{"formula": "Ta₁₂V", "sg": "#166", "case": "neutral vacant vanadium site (Va_V), cell size N_atoms = 52", "xc": "GGA-PBEsol", "density of states within about 0.4 eV of the Fermi level [states/eV per atom]": 0.923}
{"formula": "Pt4PdCu4", "sg": "I4/mmm", "xc": "GGA-PBEsol", "volume [Å³/atom]": 13.5}
{"formula": "NbSe₂", "sg": "#194", "case": "calcium on the niobium site (Ca_Nb) (site 2 of 2), 1 out of 12", "xc": "rVV10", "substitution energy [eV]": 0.38}
{"formula": "Ti₄Cu₂O", "sg": "#227", "case": "germanium on the copper site (Ge_Cu), 1 out of 8", "xc": "GGA-PBEsol", "density of states within about 0.4 eV of the Fermi level [states/eV per atom]": 0.848, "net spin moment of the cell [μB]": 0.000, "largest spin moment on one atom [μB]": 0.000}
{"formula": "Mg₂CuAlSe₄", "sg": "#121", "xc": "HSE06", "calculated widest gap near the Fermi level [eV]": 2.736, "calculated gap between filled and empty levels [eV]": 2.736}
{"formula": "Bi₂SeSCl₂", "sg": "#26", "xc": "rev-vdW-DF2", "electron effective mass [m_e]": 0.40}
{"formula": "Ge8SSe7", "sg": "Cm", "case": "Sb substituting for Se (site 1 of 5), 1 in 14", "xc": "HSE06", "remark": "doubtful: it includes the strain energy of another functional's geometry", "substitution energy [eV]": 1.80}
{"formula": "Sr₄SnPbS₆", "sg": "#5", "xc": "SevenNet-l3i5 (machine-learned potential)", "volume [Å³/atom]": 27.5}
{"formula": "CaPtSn", "sg": "#189", "xc": "AM05", "remark": "doubtful: it includes the strain energy of another functional's geometry", "formation energy [eV/atom]": -0.87}
{"formula": "Hf2ZrS4Se2", "sg": "P1", "case": "Ti substituting for Zr, 1 in 4", "xc": "rVV10", "calculated widest gap near the Fermi level [eV]": 0.572, "calculated gap between filled and empty levels [eV]": 0.572}
{"formula": "V₂O₅", "sg": "#9", "case": "neutral interstitial hydrogen atom (Hᵢ), cell size N_atoms = 28", "xc": "r2SCAN+D3(BJ)-ATM", "net spin moment of the cell [μB]": 0.998, "largest spin moment on one atom [μB]": 0.379}
{"formula": "Hf₄ZrSTe₉", "case": "atomically thin sheet", "xc": "GAM", "work function [eV]": 4.60}
{"formula": "Ru₂CoNiGe₄ (010)", "sg": "#8", "case": "3.7 Å slab", "xc": "GGA-PBEsol", "work function [eV]": 4.80}
{"formula": "Zr₁₀Ga₆C", "sg": "#162", "xc": "GGA-PBEsol", "elastic constant C33 [GPa]": 155.1, "elastic constant C44 [GPa]": 67.96, "Poisson's ratio (Hill average)": 0.272}
{"formula": "Rh₄NiIn₅ (110)", "sg": "#123", "case": "6.6 Å slab", "xc": "HSE06", "remark": "doubtful", "density of states within about 0.2 eV of the Fermi level [states/eV per atom]": 0.354}
{"formula": "TiMnS₄", "sg": "#10", "xc": "BEEF-vdW", "density of states within about 0.2 eV of the Fermi level [states/eV per atom]": 0.168, "spin polarisation near the Fermi level [%]": -33.62, "largest spin moment on one atom [μB]": 2.863}
{"formula": "HfVF₆", "sg": "#225", "case": "niobium on the vanadium site (Nb_V), 1 out of 4", "xc": "r²SCAN", "substitution energy [eV]": 2.67}
{"formula": "Pd₃V₂S₈", "sg": "#164", "case": "atomically thin sheet, 3-layer stack", "xc": "HSE06+D3", "cleavage energy [J/m2]": 0.28}
{"formula": "PdBr₃", "sg": "#12", "case": "atomically thin sheet, 1-layer slab", "xc": "rVV10", "calculated band gap [eV]": 0.00}
{"formula": "WReSSe₃", "sg": "#31", "case": "atomically thin sheet, 2-layer stack", "xc": "r2SCAN+D3(BJ)", "mean distance to the nearest neighbour [Å]": 2.459, "height between the outermost atoms [Å]": 9.875, "mean spacing of the layers [Å]": 6.499}
{"formula": "Zr₂TiN", "sg": "#71", "case": "neutral interstitial carbon atom (Cᵢ), 36-atom cell, μ_i = μ_i(pure element)", "xc": "r²SCAN", "formation energy [eV]": -2.03}
{"formula": "MgPd₇Sb₂As₂", "sg": "#12", "case": "phosphorus on the arsenic site (P_As), 1 out of 8", "xc": "HSE06", "density of states within about 0.4 eV of the Fermi level [states/eV per atom]": 0.363}
{"formula": "NaFeH3", "sg": "P63/mmc", "case": "(11-20) surface, 10.0 Å film", "xc": "TASK", "remark": "doubtful", "work function [eV]": 2.59}
{"formula": "SrLa₂HfO₆", "sg": "#146", "case": "neutral vacant strontium site (Vac_Sr), cell size N_atoms = 40", "xc": "HSE06", "calculated widest gap near the Fermi level [eV]": 4.745, "calculated gap between filled and empty levels [eV]": 0.166, "net spin moment of the cell [μB]": 2, "largest spin moment on one atom [μB]": 0.374}